Relaxed structures from a DFT study of interstitial H near the interface of orthorhombic HfO2(100) on amorphous SiO2

They can include metastable forms and reference structures, such as a clean host or a free molecule. Learned potentials proposed many of the starting structures, and made any amorphous part.

A periodic cell (HHf100O348Si74, charge +1), relaxed in HSE06:
523
Lattice="11.312 11.2991 0 -11.2096 11.2991 0 0 0 25.829" pbc="T T T"
O -1.618 7.973 0.016
O -0.096 10.222 0.039
O -1.567 19.267 0.002
O -0.05 21.525 0.034
O 6.767 12.377 0.149
O 2.87 6.014 0.155
O -6.326 7.646 0.214
O 4.938 7.646 0.213
O -4.499 12.374 0.15
O 2.92 17.31 0.159
O 0.337 6.764 0.328
O -4.026 8.843 0.266
O 7.239 8.844 0.262
O -1.94 13.204 0.292
O 9.324 13.211 0.298
O 0.386 18.058 0.318
O -8.82 10.917 0.386
O 2.447 10.919 0.383
O -6.347 15.443 0.431
O 4.918 15.442 0.433
Hf -8.81 13.134 0.943
Hf 2.451 13.134 0.938
Hf -2.135 15.409 0.945
Hf 1.135 16.252 0.943
Hf -2.184 4.116 0.951
Hf 1.089 4.958 0.951
Hf -7.718 9.289 1.076
Hf 3.545 9.291 1.074
Hf -0.011 8.573 1.19
Hf 0.043 19.869 1.175
Hf 4.614 5.878 1.279
Hf -4.456 10.682 1.257
Hf 6.807 10.682 1.251
Hf 4.669 17.178 1.276
Hf -3.068 7.379 1.402
Hf -0.787 11.906 1.428
Hf 10.472 11.907 1.431
Hf -5.331 14.087 1.354
Hf 5.933 14.088 1.356
Hf -3.015 18.673 1.393
O 8.759 10.704 1.748
O -2.505 10.705 1.754
O -6.99 12.9 1.79
O 4.273 12.898 1.784
O -0.344 14.995 1.844
O -0.396 3.704 1.853
O -4.71 6.185 1.881
O 1.852 8.429 1.896
O -4.66 17.484 1.878
O 1.904 19.72 1.891
O 2.012 3.39 2.436
O -5.947 10.056 2.403
O 5.315 10.05 2.391
O 0.994 12.388 2.447
O -3.539 14.618 2.419
O 7.725 14.621 2.425
O 2.068 14.69 2.431
O 0.939 1.093 2.456
O -1.319 19.197 2.542
O -2.407 5.591 2.578
O -7.107 7.879 2.637
O -1.375 7.903 2.556
O 4.15 7.872 2.633
O -2.355 16.885 2.568
O 3.216 5.561 2.657
O -0.267 10.189 2.671
O -4.747 12.312 2.721
O 6.514 12.312 2.721
O 3.279 16.862 2.658
O -0.209 21.485 2.664
O 0.722 6.119 2.948
O 0.779 17.41 2.938
O -3.782 8.637 2.988
O 7.482 8.633 2.979
O -8.245 10.682 3.027
O 3.018 10.677 3.019
O -5.915 15.281 3.042
O 5.351 15.279 3.045
O -1.492 1.621 3.115
O -1.441 12.918 3.11
Hf 0.262 2.836 3.606
Hf -4.232 5.094 3.639
Hf 2.414 7.291 3.601
Hf -6.617 11.809 3.596
Hf 4.638 11.805 3.584
Hf 0.315 14.131 3.6
Hf -4.179 16.384 3.633
Hf 2.472 18.586 3.595
Hf 9.245 9.648 3.692
Hf -2.023 9.659 3.704
Hf 5.632 8.544 3.939
Hf 3.42 4.05 4.008
Hf -0.996 6.281 4.01
Hf -5.629 8.557 3.956
Hf -10.001 10.84 3.971
Hf 1.261 10.829 3.971
Hf -3.289 13.103 4.01
Hf 7.971 13.108 4.01
Hf 3.476 15.349 4.004
Hf -0.94 17.564 3.999
O -0.958 4.221 4.527
O -5.457 6.499 4.482
O 5.805 6.492 4.477
O 1.251 8.744 4.504
O -3.191 11.055 4.53
O 8.074 11.052 4.508
O -7.732 13.254 4.469
O 3.543 13.259 4.461
O -0.903 15.514 4.518
O 1.312 20.049 4.491
O 0.506 1.284 5.032
O -1.728 8.075 5.047
O -6.218 10.317 5.017
O 5.057 10.309 5.001
O 0.57 12.578 5.014
O -1.67 19.361 5.033
O 2.738 5.8 5.111
O -3.933 14.849 5.051
O 7.329 14.857 5.062
O 2.799 17.098 5.109
O 1.67 3.531 5.216
O -2.825 5.808 5.198
O 3.931 8.047 5.234
O -7.332 8.051 5.237
O -0.583 10.335 5.246
O 1.726 14.831 5.209
O -2.771 17.091 5.191
O -0.535 21.633 5.232
O -5.054 12.591 5.305
O 6.217 12.592 5.309
O 0.168 6.506 5.728
O -4.341 8.793 5.679
O 6.926 8.778 5.659
O -8.819 11.04 5.726
O 2.466 11.04 5.711
O -6.559 15.542 5.719
O 4.708 15.545 5.723
O 0.234 17.801 5.71
O -2.078 13.316 5.752
O 9.174 13.317 5.761
Hf 6.831 10.829 6.217
Hf 0.149 19.882 6.216
Hf -2.187 4.076 6.268
Hf 4.551 6.313 6.255
Hf 0.075 8.595 6.252
Hf -4.437 10.85 6.263
Hf -8.918 13.087 6.267
Hf 2.344 13.086 6.253
Hf -2.137 15.359 6.273
Hf 4.603 17.623 6.259
Hf 1.355 5.107 6.647
Hf -3.174 7.402 6.578
Hf -7.626 9.635 6.596
Hf 3.646 9.631 6.593
Hf -0.887 11.921 6.596
Hf 10.368 11.919 6.591
Hf -5.375 14.163 6.647
Hf 5.882 14.169 6.643
Hf 1.417 16.406 6.643
Hf -3.135 18.673 6.559
O -4.865 6.207 7.107
O 1.916 8.525 7.13
O 8.648 10.742 7.135
O -4.814 17.49 7.098
O 1.972 19.793 7.117
O -0.371 3.947 7.174
O -2.622 10.787 7.162
O -7.101 13.031 7.181
O 4.169 13.033 7.174
O -0.309 15.26 7.166
O 0.817 1.137 7.615
O -1.4 7.932 7.629
O -5.875 10.207 7.639
O 5.414 10.199 7.627
O 0.882 12.429 7.577
O -1.332 19.206 7.605
O 3.141 5.636 7.679
O -3.601 14.72 7.702
O 7.665 14.732 7.719
O 3.199 16.941 7.683
O -2.516 5.668 7.813
O -6.998 7.944 7.839
O 4.264 7.938 7.833
O -0.263 10.171 7.799
O -2.464 16.954 7.808
O -0.171 21.451 7.766
O 1.974 3.374 7.916
O -4.711 12.451 7.943
O 2.045 14.671 7.907
O 6.559 12.45 7.966
O 0.766 6.235 8.339
O -3.763 8.528 8.324
O 7.509 8.49 8.312
O 0.824 17.532 8.338
O -1.542 1.709 8.431
O -8.205 10.773 8.366
O 3.075 10.775 8.358
O -1.466 13.034 8.417
O -5.971 15.232 8.415
O 5.302 15.234 8.421
Hf 9.279 9.583 8.773
Hf 0.174 2.868 8.931
Hf -4.345 5.223 8.888
Hf 2.497 7.397 8.856
Hf -2.07 9.699 8.855
Hf -6.483 11.935 8.93
Hf 4.741 11.944 8.921
Hf 0.243 14.159 8.919
Hf -4.286 16.484 8.884
Hf 2.546 18.702 8.856
H 7.326 11.076 8.968
Hf -10.039 10.803 9.139
Hf 1.219 10.772 9.132
Hf -1.091 6.397 9.164
Hf -1.03 17.644 9.164
Hf 3.415 4.025 9.323
Hf 5.683 8.648 9.27
Hf -5.584 8.676 9.272
Hf -3.308 13.211 9.327
Hf 7.945 13.325 9.318
Hf 3.469 15.323 9.332
O 1.208 8.725 9.647
O 1.242 20.055 9.632
O -5.587 6.584 9.675
O 5.674 6.56 9.669
O 7.978 11.083 9.686
O -1 4.32 9.807
O -0.932 15.613 9.816
O -3.023 11.213 9.942
O -7.706 13.244 9.952
O 3.578 13.25 9.978
O 0.693 12.51 10.083
O 0.577 1.217 10.158
O 2.724 5.814 10.239
O -1.699 8.138 10.214
O -6.132 10.431 10.232
O 5.161 10.443 10.207
O 2.777 17.111 10.236
O -1.635 19.403 10.197
O -0.593 10.34 10.331
O -0.636 21.669 10.3
O -2.874 5.952 10.377
O -3.937 14.994 10.387
O 7.333 15.026 10.399
O -2.829 17.235 10.373
O -7.401 8.166 10.505
O 3.875 8.166 10.506
O 1.598 3.529 10.601
O -5.06 12.746 10.587
O 6.25 12.759 10.613
O 1.656 14.824 10.594
O -4.294 8.921 10.943
O -0.007 6.529 11.001
O 6.936 8.889 10.953
O -6.584 15.579 11.037
O 4.694 15.587 11.037
O 0.066 17.839 10.994
O -2.134 2.169 11.089
O -9.021 10.832 11.108
O 2.265 10.807 11.1
O -2.109 13.493 11.139
Hf 4.449 6.378 11.417
Hf 0.112 8.63 11.416
Hf 4.495 17.678 11.417
Hf 0.169 19.926 11.401
Hf -2.241 4.263 11.48
Hf 2.214 12.843 11.492
Hf -9.012 12.874 11.499
Hf -2.207 15.552 11.482
Hf -4.553 10.926 11.637
Hf 6.652 10.905 11.666
Hf -1.268 11.702 11.655
Hf 10.178 11.77 11.684
Hf 1.246 5.263 11.836
Hf -3.062 7.536 11.819
Hf 1.29 16.546 11.833
Hf -3.012 18.829 11.811
O -4.899 6.334 12.135
Hf -5.31 14.342 12.083
Hf 5.943 14.332 12.097
O -4.846 17.632 12.141
O 1.804 8.192 12.276
Hf -7.918 9.466 12.273
Hf 3.317 9.452 12.3
O 8.482 11.064 12.309
O 1.857 19.515 12.257
O -0.43 3.965 12.493
O -0.391 15.278 12.485
O -2.826 11.031 12.56
O 0.335 12.776 12.583
O 0.373 1.5 12.683
O 3.016 5.808 12.812
O 3.064 17.088 12.806
O -1.343 19.472 12.843
O -1.398 8.154 12.861
O -0.304 10.279 12.902
O -7.715 12.338 12.925
O 3.515 12.305 12.935
O -0.231 21.589 12.917
O -2.499 5.78 12.955
O -6.101 10.366 13.042
O -2.444 17.094 12.958
O -6.654 7.72 13.129
O 4.609 7.721 13.136
O 5.145 10.349 13.067
O 6.129 12.538 13.114
O -5.109 12.562 13.096
O 1.935 3.326 13.249
O 1.947 14.57 13.231
O -3.74 15.096 13.191
O 7.518 15.079 13.195
Si 0.334 2.917 13.442
Si 0.334 14.164 13.387
Si -5.177 7.197 13.547
Si 6.089 7.207 13.549
O -3.99 8.237 13.524
O 7.275 8.251 13.516
O -6.636 14.733 13.574
O 4.587 14.697 13.565
Si -6.412 11.82 13.75
O 0.86 17.131 13.749
O 0.816 5.82 13.764
Si 4.816 11.808 13.768
Si -0.956 9.254 13.995
Si -0.884 20.543 13.993
Si -3.457 5.133 14.118
O -8.543 9.841 14.136
Si -3.402 16.444 14.119
O 2.699 9.849 14.158
Si 2.291 6.119 14.305
Si 2.336 17.401 14.296
Si 3.203 3.53 14.374
Si 3.21 14.789 14.36
O -4.799 5.975 14.586
O -4.736 17.293 14.593
O 0.311 8.701 14.81
O -0.217 13.979 14.839
O 0.382 19.982 14.798
O -0.237 2.725 14.886
O -2.087 9.593 15.097
O 9.195 9.6 15.09
O 2.942 16.165 15.149
Si 1.953 20.202 15.146
O 2.929 4.903 15.165
O 2.545 7.436 15.174
Si 1.877 8.915 15.169
O 2.614 18.719 15.159
O -6.449 11.979 15.373
O 4.792 11.967 15.39
O 2.885 13.627 15.441
O -8.345 13.658 15.442
O -2.571 4.979 15.451
O -2.52 16.28 15.455
O -10.824 11.612 15.963
O 0.421 11.598 15.952
Si -0.23 1.778 16.197
Si -0.186 13.069 16.172
Si -7.111 13.13 16.34
Si 4.121 13.12 16.348
O -1.779 7.35 16.416
O -1.723 18.653 16.409
O -6.169 14.456 16.503
O 5.056 14.452 16.502
Si -2.084 8.937 16.595
O -1.736 12.877 16.573
O 9.524 12.876 16.573
Si -2.011 20.241 16.593
Si -1.88 5.768 16.699
O -9.436 9.521 16.657
O 1.796 9.523 16.685
Si -1.821 17.07 16.697
O -0.487 5.015 17.045
O -0.425 16.322 17.031
Si 0.559 10.466 17.128
Si 0.647 21.761 17.12
O 0.544 2.628 17.327
O 0.605 13.937 17.277
O -3.74 14.385 17.286
O 7.496 14.383 17.25
O -3.509 9.141 17.389
O 7.779 9.156 17.393
O -0.848 9.667 17.366
O -0.762 20.961 17.353
Si -5.196 14.895 17.717
Si 6.043 14.889 17.704
O -7.538 12.695 17.844
Si -2.545 13.476 17.829
Si 8.688 13.479 17.813
O 3.699 12.689 17.854
Si -0.234 3.811 18.113
O -2.676 5.569 18.071
Si -0.157 15.112 18.089
O -5.14 16.468 18.116
O 6.102 16.46 18.111
O -2.605 16.872 18.077
O -10.321 11.268 18.48
O 0.87 11.307 18.477
O 8.042 12.27 18.649
O -1.597 3.105 18.667
O -3.168 12.254 18.661
O -1.507 14.4 18.668
Si -4.217 8.907 18.857
Si 7.064 8.915 18.859
Si -3.968 5.806 18.969
O -5.674 14.066 19.015
O 5.577 14.059 19.005
Si -3.897 17.113 18.975
O 5.451 9.054 19.147
O -5.828 9.058 19.151
O 0.64 4.309 19.345
O -3.991 7.374 19.259
O 7.299 7.384 19.26
Si -6.972 13.159 19.311
Si 4.279 13.155 19.314
O 0.729 15.615 19.312
O 1.262 6.877 19.665
O 1.31 18.189 19.663
O -3.491 9.93 19.874
O 7.778 9.946 19.877
Si 0.325 10.922 19.948
Si 8.467 11.399 19.935
Si 0.379 22.226 19.936
O 0.55 9.345 20.03
O 10.045 11.274 19.969
Si -2.795 11.377 19.957
O -1.222 11.232 20.077
O -6.507 11.856 20.114
O 4.75 11.853 20.115
O 0.565 20.648 20.074
Si 1.211 16.724 20.345
O -3.824 5.063 20.387
Si 1.145 5.421 20.362
O -8.203 8.72 20.381
O 3.075 8.698 20.378
O -7.932 13.968 20.354
O 3.323 13.966 20.358
O -3.766 16.369 20.394
Si 1.541 8.211 20.54
Si -6.598 8.786 20.574
Si 4.68 8.778 20.569
Si 1.579 19.518 20.55
O 2.614 5.093 20.909
O 2.682 16.403 20.894
O 1.059 11.735 21.114
O -10.243 11.755 21.12
O -3.261 12.187 21.247
O 8.051 12.202 21.247
O 5.12 15.642 21.194
O -6.145 15.657 21.192
O -6.093 7.439 21.321
O 5.19 7.433 21.317
Si 3.554 3.902 21.403
Si 3.605 15.203 21.4
O 0.235 16.799 21.64
O 0.17 5.515 21.654
O -6.221 9.918 21.673
O 5.051 9.912 21.668
Si -6.538 11.488 21.693
Si 4.737 11.482 21.692
Si -4.642 15.921 21.671
Si 6.62 15.919 21.67
O 1.057 7.933 22.065
O 1.115 19.217 22.076
O -3.998 14.566 22.24
O 7.274 14.569 22.244
O -7.965 11.749 22.339
O 3.32 11.748 22.359
Si -3.992 12.973 22.409
Si 7.294 12.975 22.404
Si -9.535 11.967 22.537
Si 1.746 11.956 22.539
O -5.484 12.375 22.534
O 5.808 12.362 22.519
O -4.778 5.776 22.804
Si 0.443 6.621 22.808
O -4.724 17.071 22.812
Si 0.498 17.899 22.804
Si -5.811 7.025 22.861
Si 5.457 7.024 22.862
O 3.357 3.661 23
O 3.4 14.969 22.996
O 1.374 2.137 23.144
O 1.432 13.425 23.139
O 4.079 6.7 23.625
O -10.03 10.886 23.649
O 1.242 10.876 23.649
O 4.128 17.992 23.631
O -0.912 6.764 23.669
O -5.099 8.221 23.719
O 6.168 8.22 23.718
O -0.862 18.042 23.657
O 1.606 6.222 23.839
O -3.136 12.709 23.762
O 8.14 12.715 23.765
O 1.657 17.503 23.842
Si 2.502 2.845 24.109
Si 2.554 14.143 24.105
Si 2.818 6.956 24.637
Si 2.864 18.248 24.639
O -7.906 13.037 24.946
O 3.362 13.042 24.943
O 2.649 8.478 25.15
O 2.694 19.772 25.149
Si -5.395 8.678 25.219
Si 5.868 8.678 25.218
Si -10.118 11.067 25.232
Si 1.146 11.063 25.231
Si -1.068 17.722 25.244
Si -1.117 6.43 25.254
Si -3.309 13.218 25.255
Si 7.958 13.224 25.256
O 1.871 3.572 25.478
O -0.626 4.784 25.51
O 1.919 14.867 25.472
O -0.578 16.076 25.504
O -6.065 10.099 25.618
O 5.2 10.1 25.612
O -3.8 14.714 25.62
O 7.464 14.718 25.624
O 0.584 1.23 25.762
O -2.66 5.886 25.807
O 0.636 12.526 25.755
O -2.611 17.179 25.8
